DFT results

| crystal | space group | case | functional | remark | result |
|---|---|---|---|---|---|
| ordered Y2Si0.5Ge0.5S | I-4m2 | Bi dopant on a Ge site, 1/4 substitution | DFT-LDA | - | N(E) within ~0.4 eV of EF 0.218 states/eV per atom |
| Bi5Sn2Sr4 | P-1 | neutral Sn vacancy, simulation box of 33 atoms | r2SCAN+SOC | - | N(E) within ~0.4 eV of EF 0.446 states/eV per atom |
| AlPd3Sr2Si4 | C222 | Pt dopant on a Pd site (5-fold site), 1/9 substitution | GGA-PBEsol | - | N(E) within ~0.4 eV of EF 0.367 states/eV per atom |
| AlCr5 | Cmmm | - | GGA-PBEsol | doubtful: the moment doesn't fit the electron count, so bands are partly filled on this k-mesh | N(E) within ~0.4 eV of EF 0.640 states/eV per atom; spin polarisation near the Fermi level 11.21 %; largest on-site spin moment 1.533 μB |